{"compound": "Ga2 Pb1 Sn1 Sr3", "space_group": "#44", "method": "hybrid DFT (HSE06)", "elastic Debye temperature [K]": 229.3}
{"compound": "C2 Nb1 Zr1", "space_group": "#160", "method": "PET-OMat-S (machine-learned potential)", "remark": "without LO-TO splitting", "highest zone-center phonon frequency [cm⁻¹]": 653}
{"compound": "2H-SiC", "system": "+1.5% shear, axes [11̄00] and [112̄0]", "method": "DFT (PBEsol)", "energy relative to the unstrained cell [meV/atom]": 1.425, "shear stress [GPa]": 2.943}
{"compound": "Li2O", "space_group": "P42/mnm", "method": "DFT (PBEsol)", "formation energy [eV per atom]": -1.81, "experimental value": "Li2O (cubic, Fm-3m): formation enthalpy = -597.9 kJ/mol, or -2.066 eV/atom (298.15 K)"}
{"compound": "Co2 Ge2 Si1", "space_group": "#164", "method": "DFT (r2SCAN)", "lattice constant a [Å]": 3.925, "lattice constant c [Å]": 4.813, "density [g/cm³]": 7.532, "mean distance to the nearest neighbour [Å]": 2.388}
{"compound": "Mg1 N4 Sc2 Sn1", "space_group": "#121", "method": "PET-OMat-S+D3(BJ) (machine-learned potential)", "formation energy [eV per atom]": -1.11}
{"compound": "Cr3WCu4Al4", "space_group": "I4mm", "method": "MACE-MPA-0 (machine-learned potential)", "shear modulus (Hill average) [GPa]": 74.48, "Young's modulus (Hill average) [GPa]": 194.6, "highest zone-centre vibration of the computed cell [cm⁻¹]": 309.3, "energy of mixing from CrCuAl and WCuAl in the P4/nmm structure [meV/atom]": 15.41, "Poisson's ratio (Hill average)": 0.306, "longitudinal speed of sound in a polycrystal [km/s]": 5.994}
{"compound": "O6 Ra2 Se1 Zn1", "space_group": "#225", "method": "HISS", "lowest optical phonon at the zone centre (negative if imaginary) [cm⁻¹]": 65.67}
{"compound": "F6 Sn1 Sr1", "space_group": "#225", "method": "DFT (LDA)", "shear modulus (Hill average) [GPa]": 20.59, "Young's modulus (Hill average) [GPa]": 55.43, "elastic constant C11 [GPa]": 161.9, "elastic constant C12 [GPa]": 9.15, "elastic constant C44 [GPa]": 4.83}
{"compound": "As2 Ga2 In1 P1", "space_group": "#119", "method": "PET-OMat-S (machine-learned potential)", "lowest optical phonon at the zone centre (negative if imaginary) [cm⁻¹]": 56.14, "mean lattice thermal conductivity at 300 K [W/(m K)]": 15.32, "lattice thermal conductivity across the c axis at 300 K [W/(m K)]": 16.82, "lattice thermal conductivity along the c axis at 300 K [W/(m K)]": 12.31, "mean lattice thermal conductivity at 300 K with a single isotope of each element [W/(m K)]": 15.43}
{"compound": "TiNbCuAl3", "space_group": "R3m", "method": "hybrid DFT (HSE06)", "volume [Å³ per atom]": 15.1}
{"compound": "Co1 P2 Rh1 Y1", "space_group": "#119", "system": "constrained to the CaRhCoP₂ lattice", "method": "DFT (r2SCAN)", "remark": "without LO-TO splitting", "highest zone-center phonon frequency [cm⁻¹]": 390}
{"compound": "Ag1 Au1 Ba1 Se2", "space_group": "#67", "method": "DFT (r2SCAN)", "hole mass (harmonic mean over directions) [m_e]": 0.353}
{"compound": "ordered ZrS₀.₅Se₀.₅Te", "space_group": "#156", "method": "HSE06+D3(BJ)", "volume [Å³ per atom]": 25.1}
{"compound": "Cu1 Ta1 Ti1", "space_group": "#129", "method": "DFT (PBEsol)", "remark": "without LO-TO splitting", "highest zone-center phonon frequency [cm⁻¹]": 260}
{"compound": "SO2", "space_group": "Pmc21", "method": "HSE06+D3", "theoretical smallest direct gap [eV]": 6.345}